Q: What does DFT (PBEsol) give for the (100) surface of Ag4Cu (P4/nmm, no. 129) (film thickness 5.7 Å) (remark: doubtful: the cells may differ in a second way, such as a distortion that only some of them made, so their differences needn't come from the stated change)?
A: The work function is 4.45 eV.

Q: What does BEEF-vdW give for a N(C) center (next to 5 Ti and 1 V) in Ti2VC3 (I4/mmm, no. 139) (N doping level: 16.7%)?
A: The density of states within about 0.4 eV of the Fermi level is 0.421 states/eV per atom.

Q: What does DFT (r2SCAN) give for a V(Si)⁰ center in IrRhCuSi (F-43m, no. 216) (32-atom supercell) (remark: doubtful: the average over energy may be far from the value at the Fermi level itself, and can even change the other way)?
A: The density of states within about 0.4 eV of the Fermi level is 0.686 states/eV per atom.

Measurements on undoped BaTiO3 (tetragonal, P4mm) find a band gap of 3.3 eV.
Task: estimate the DFT (PBEsol) result for a Zr(Ti) center (site 1 of 2) in hexagonal barium titanate (P6_3/mmc, no. 194) (1/6 substitution).
Answer: theoretical widest gap near the Fermi level 1.966 eV and theoretical gap between filled and empty levels 1.966 eV

Q: What does r2SCAN+rVV10 give for a Sn(Al) center in Cu3AlTe4 (P-43m, no. 215) (1/4 substitution)?
A: The density of states within about 0.4 eV of the Fermi level is 0.448 states/eV per atom.

Task: estimate the r2SCAN+rVV10 result for the (110) surface of Sr3NiAu (C2/m, no. 12) (film thickness 12.0 Å).
Answer: surface energy 0.76 J/m2

Task: estimate the vdW-DF3-opt1 result for TiTaC (R3m, no. 160).
Answer: density of states within about 0.4 eV of the Fermi level 0.675 states/eV per atom

Task: estimate the DFT (PBEsol) result for Fe3PtPdNi11 (Pmm2, no. 25).
Answer: density of states within about 0.4 eV of the Fermi level 1.037 states/eV per atom, spin polarisation near the Fermi level -54.15 % and largest spin moment on one atom 2.946 μB

Q: What does DFT (PBEsol) give for Cu2RhTi2Al (I4/mmm, no. 139)?
A: The formation energy is -0.44 eV/atom.

Q: What does PET-OMAD-S+D3(BJ) (machine-learned potential) give for InAl4As4Sb (R3m) (remark: without LO-TO splitting)?
A: The highest zone-center phonon frequency is 375 cm-1.

Task: estimate the DFT (PBEsol) result for the (110) surface of Zr3ZnN (Cmcm, no. 63) (film thickness 9.5 Å).
Answer: surface energy 2.23 J/m2

Q: What does PBEsol+DMFT give for the (11-20) surface of CsInVCl6 (P312, no. 149) (film thickness 6.5 Å) (remark: not the ground state)?
A: The largest lasting moment of a d shell in the paramagnet is 2.951 μB and the largest instantaneous moment of a d shell is 3.028 μB.

Q: What does DFT (r2SCAN) give for HfMn2P2 (I4/mmm, no. 139)?
A: The formation energy is -0.69 eV/atom.

Task: estimate the DFT (PBEsol) result for an Ir(Co) center in Co2Pt7 (Fmmm, no. 69) (1/6 substitution).
Answer: density of states within about 0.4 eV of the Fermi level 1.167 states/eV per atom, spin polarisation near the Fermi level -29.09 %, net spin moment of the cell 17.17 μB and largest spin moment on one atom 2.103 μB

Task: estimate the DFT (PBEsol) result for ZnInPSe (R3m, no. 160).
Answer: volume 24.1 Å³/atom

Task: estimate the DFT (PBEsol) result for Hf5Ru6Sn (Immm, no. 71).
Answer: density of states within about 0.4 eV of the Fermi level 0.211 states/eV per atom